Calculated properties

| Compound | Space group | Case | Theory | Remark | Net spin on the atom (in its Voronoi cell) [electrons] |
|---|---|---|---|---|---|
| diamond cubic Si | Fd-3m | interstitial F next to interstitial O, charge 0, spin 1/2, about Cs symmetry, nucleus: Si with 4 Si at 2.33 to 2.36 Å, 5.45 Å from the atom with the most spin | PBEsol on HSE06 geometries | this charge is never the stable one | 0.007 |
| m-hafnium dioxide | - | point defect W_i, charge +1, spin 1/2, about C1 symmetry, nucleus: W with 6 O at 2.09 to 2.21 Å and 4 Hf at 2.59 to 2.84 Å, part of the defect and with the most spin | PBEsol on HSE06 geometries | - | 0.634 |
| 4H-SiC | P63mc | N on C's site next to interstitial N, 4H polytype, charge +1, spin 1/2, on the quasi-cubic site of C, about Cs symmetry, nucleus: Si with 2 N at 1.67 to 1.85 Å and 2 C at 1.86 Å, 2.45 Å from the atom with the most spin | r²SCAN on HSE06 geometries | - | 0.029 |